Ru(10-10) with 1.1 Cl/nm² on the terrace, etch step *RuCl2 + *Cl → RuCl3(g) (the Ru is an adatom, and takes Cl from the terrace), lateral cell area of 0.92 nm² by r2SCAN+rVV10 (remark: not checked against measurements; its electronic state is in doubt; r2SCAN+rVV10's magnetism here may be an artefact; the open-shell product is less sure) => overall energy barrier, desorption included (largest energy rise from any state to any later state) 7.30 eV
H$_{3}$PO$_{4}$-promoted aqueous-phase hydrolysis of the Si-N linkage in the SiF$_{3}$-NHBH$_{2}$ cluster representing SiBN, explicit solvation by 3 further H2O, 1 mol dm⁻³ etchant, by an associative mechanism by LC-ωPBE-D3(BJ)/SMD//B3LYP-D4 (remark: this method missed its lab check; ωB97M-V's Si-N barriers are far below those from measured etch rates) => effective activation Gibbs energy at 25 °C (maximum rise above the lowest preceding minimum, reactants included) 58.9 kJ mol⁻¹, base-10 logarithm of the per-bond Eyring rate in s⁻¹ at 25 °C and an etchant concentration of 1 mol L⁻¹ 2.5
amorphous InGaZnO_x (In/Ga/Zn molar ratio 3/2/1), In atom (bonded to 5 O; to 6 O without the defect; 2.97 Å from the defect) at an O vacancy with two H 2.1 and 4.1 Å away (charge +2; as one H on metal and a hydroxyl; the missing O was bonded to 1 In and 2 Ga; the metals nearest to the vacant site are Ga at 2.4 Å, In at 2.5 Å, Ga at 2.6 Å, In at 3.2 Å and In at 3.3 Å) by HSE06 on r2SCAN geometries (remark: such values missed their lab check, which had only other elements; a learned potential made the glass) => ¹¹⁵In NMR quadrupolar coupling parameter C_Q 193 MHz
zinc-blende GaP in F-43m, Cd on Ga's site next to Zn on Ga's site, charge -1, spin 1/2, about Cs symmetry, nucleus: Cd with 4 P at 2.48 to 2.55 Å, part of the defect, 2.55 Å from the atom with the most spin by DD-PBE0 on HSE06 geometries (remark: the isotropic part lacks core polarization) => isotropic part of the hyperfine interaction with cadmium-111 104 MHz, ¹¹¹Cd dipolar hyperfine constant A$_{dip}$ (A∥ = A$_{iso}$ + 2A_dip) -29.4 MHz
gas-phase dissociative ionization e⁻ + GaCl3(OMe2) → GaCl3 + Me2O⁺ + 2 e⁻ by CCSD(T)//ωB97X-D3(BJ) (remark: not checked against measurements) => minimum energy thermochemically required for the reaction at 0 K 11.04 eV
sinoite (Si$_{2}$N$_{2}$O), carbon–carbon defect pair (CN–CN), charge -1, spin 1/2, about C1 symmetry, nucleus: Si with 1 O at 1.63 Å, 2 N at 1.73 to 1.74 Å and 1 C at 1.78 Å, 1.78 Å from the atom with the most spin by PBEsol on HSE06 geometries => net unpaired spin inside the atomic Voronoi polyhedron 0.019 electrons
beta-Ga$_{2}$O$_{3}$, iron–lithium defect pair (FeGa–LiGa), charge 0, spin 5/2, on the Ga site with 4 O at a mean 1.84 Å and the Ga site with 6 O at a mean 2.00 Å, about C1 symmetry, nucleus: Ga with 6 O at 1.92 to 2.09 Å, 5.61 Å from the atom with the most spin by r2SCAN on HSE06 geometries => ⁶⁹Ga quadrupolar coupling constant C$_{Q}$ 12.2 MHz, net unpaired spin inside the atomic Voronoi polyhedron -0.007 electrons
α-quartz SiO$_{2}$(0001) slab with 9.7 F per nm², in which 2.1 O per nm² had each been exchanged for 2 F, reaction O(surface) + F2(g) → 2 F(surface) + 1/2 O2(g), lateral cell area of 1.44 nm² by rev-vdW-DF2//r2SCAN+rVV10 (remark: not checked against measurements) => average reaction energy from zero to this coverage -3.69 eV
monoclinic HfO$_{2}$ in P2$_{1}$/c, no. 14, manganese on the hafnium site (MnHf), q = -2, S = 5/2, n$_{def}$ = 1×10²⁰ cm⁻³, without phonon–carrier scattering, orientational average by HSE06 (partly with r2SCAN force constants) + T-matrix and Boltzmann transport (remark: the same calculation in r2SCAN missed its lab check on dopants that give free carriers; the defect's scattering is probably a little low; leaves out scattering by the defect's spin or reorientation; the host's anharmonic force constants fit less well than usual) => relative reduction in κ$_{ph}$ (300 K) 12 %, defect-induced thermal resistivity at 300 K 10 m K/kW
(01-12) surface of α-AlF$_{3}$ at its pentacoordinate site, reaction Al* + DME(g) → Al(DME)* (DME = 1,2-dimethoxyethane) at a top Al atom (originally bonded to 5 F), lateral cell area of 1.92 nm² by ωB97M-V//r2SCAN+rVV10 (remark: not checked against measurements) => reaction energy for uptake of the ligand -2.75 eV
chlorine diffusion along the Σ11 (113)[1-10] symmetric tilt grain boundary in face-centered cubic gold by DFT-PBEsol (remark: the same calculation in r2SCAN missed its lab check) => excess energy of Cl on a substitutional site over the most favorable Cl configuration there 0.10 eV, energy of the Cl–vacancy complex on Au sites above the most stable Cl configuration there 0.00 eV, E(Cl interstitial or interstitialcy) − E(most stable Cl state there) 1.71 eV
gas-phase reaction Ru(OH)Cl$_{3}$ + H$_{2}$O → Ru(OH)$_{2}$Cl$_{2}$ + HCl by ωB97X-D3(BJ) => ΔS$_{r}$(T = 298 K, P = 1 bar) -16.1 J/(mol K), zero-point energy correction to the reaction enthalpy -1.7 kJ mol⁻¹
Ni_i in amorphous SrTiO$_{3}$, q = +3 e, Fermi level in mid-gap, arithmetic mean over the global-minimum sites of the cells by DFT (r2SCAN) (remark: not checked against measurements; a learned potential made the glass) => insertion energy relative to bulk Ni 1.37 eV, solution energy relative to a free nickel atom -3.22 eV
Nb substituting for N in free-standing single-layer h-BN by r2SCAN+rVV10 (remark: the conduction band edge is a weakly bound state; such values missed their lab check) => charge-state transition level (2+/+) under the CBM 6.88 eV
R3m InGaZnO$_{4}$ with 11.1% of the In atoms replaced by Ce (1.4×10²¹ cm⁻³), Ga and Zn on distinct layers, neutral supercell dopants, host r2SCAN lattice constants, m site symmetry by DFT (r2SCAN) (remark: not checked against measurements; the cell's shape limits the site symmetry) => mean Ce nearest-neighbour bond length 2.329 Å, shortest distance from Ce to an atom in its first coordination shell 2.325 Å, maximum nearest-neighbour distance of Ce 2.332 Å, distance of Ce from the ideal lattice position 0.06 Å, ⟨d$_{NN}$⟩ of the replaced atom in the pure host 2.188 Å
6-atom Pd cluster on TiN(111) capped by 1 ML O occupying the N sites of the following layer, lowest total energy among the structures sampled, no cluster-surface reaction by RPBE (remark: the same calculation in r2SCAN+rVV10 missed its lab check; the program warned about an electronic state; an idealized termination) => energy released per atom when isolated adatoms aggregate into the cluster (positive if exothermic) 0.90 eV, energy cost of splitting off one atom as an isolated adatom 1.41 eV, cohesive energy per atom of the adsorbed cluster, including its bonding to the surface, vs. free atoms (positive = bound) 1.75 eV, dissociation energy into adsorbed 4-atom and 2-atom clusters 2.04 eV, dissociation energy into adsorbed 3-atom and 3-atom clusters 2.94 eV